DFT results

CdZnO2 (11-20) [No. 156] (5.1 Å thick layer) was studied in MACE-MPA-0 (machine-learned potential), where its specific surface energy equals 0.7 J/m2.
Within optB88-vdW, the neutral point defect Se_{Te} (site 1 of 2) in Mo2SSeTe2 [No. 156] (calculated in a cell of 24 atoms) is found to have a calculated highest occupied to lowest unoccupied eigenvalue gap of 0.114 eV.
chalcostibite copper antimony disulfide (010) (9.6 Å thick layer) was studied in PBE+D3 (remark: doubtful: it includes the strain energy of another functional's geometry), where its specific surface energy equals 0.5 J/m2.
Ta3Nb4VC2N6 [No. 8] was studied in RPBE, where its calculated VBM–CBM gap equals 0.0 eV.
wurtzite zinc sulphide (10-10) [No. 186] (6.7 Å thick layer) was studied in HSE06@PBE, where its valence band maximum below the vacuum level equals 6.9 eV. In experiments on ZnS (phase not stated), the ionisation energy is 7.5 eV.
A 2D sheet of Sn2S3Se [No. 8] (4-layer) was studied in optB86b-vdW (remark: doubtful), where its valence band maximum below the vacuum level equals 6.0 eV.
Within PBE, L10 iron palladium (110) [No. 123] (11.5 Å thick layer) is found to have a specific surface energy of 1.8 J/m2.
The (10-10) surface of Pd2Si [P-62m] (11.1 Å film) was studied in PBEsol, where its work function Φ equals 4.8 eV. When Pd2Si (P-62m) is measured, the work function is 5.1 eV.